First-principles data

monoclinic iron gallium germanide Fe2Ga2Ge (#12) was studied in optB86b-vdW (remark: not the ground state), where its total magnetic moment per atom equals 0.6 μ_B/atom. cubic intermetallic YCo2Sn (#225) was studied in r2SCAN+rVV10, where its total magnetic moment per atom equals 0.3 μ_B/atom. Within r²SCAN, L21 GdPd2In ((001) biaxial strain, ε = +1%) is found to have a total magnetic moment per atom of 1.8 μ_B/atom. Within TASK, rhombohedral sodium lithium molybdenum fluoride NaLi2MoF6 (#148) is found to have a total magnetic moment per atom of 0.3 μ_B/atom. Within HSE12, Fe3PdN (Pm-3m) is found to have a total magnetic moment per atom of 1.8 μ_B/atom. Within r²SCAN, tetragonal titanium chromium carbide Ti4CrC4 (#87) is found to have a total magnetic moment per atom of 0.3 μ_B/atom. cubic intermetallic NbNiCo4 (#216) was studied in GGA-PBEsol, where its total magnetic moment per atom equals 0.6 μ_B/atom. FeIr3 (P4/mmm) (+2.25% biaxial strain in the (001) plane, other dimensions held) was studied in BEEF-vdW, where its total magnetic moment per atom equals 0.0 μ_B/atom. cubic barium chromium niobium sulfide Ba2CrNbS6 (#225) was studied in r²SCAN (remark: not the ground state), where its total magnetic moment per atom equals 0.3 μ_B/atom. tetragonal calcium vanadium oxide Ca2VO4 (#139) was studied in TPSS, where its total magnetic moment per atom equals 0.1 μ_B/atom. Within HSE, monoclinic Fe2Sb2O7 (#12) (remark: not the ground state) is found to have a total magnetic moment per atom of 0.7 μ_B/atom. trigonal V3S4Se2 (#156) was studied in rVV10, where its total magnetic moment per atom equals 0.2 μ_B/atom. Within r²SCAN, ZnRhF6 (R-3) (+0.8% biaxial strain in the (0001) plane) is found to have a total magnetic moment per atom of 0.1 μ_B/atom. Within optB86b-vdW, ilmenite-type sodium manganese trichloride ((11-20) biaxial strain, ε = +1.5%) is found to have a total magnetic moment per atom of 1.0 μ_B/atom. Within r²SCAN, tetragonal intermetallic Ag2CoAl3 (#123) is found to have a total magnetic moment per atom of 0.1 μ_B/atom. tetragonal Ba2Cu2CoO2S2 (#139) (pressurized to 12 GPa) was studied in r²SCAN, where its total magnetic moment per atom equals 0.2 μ_B/atom.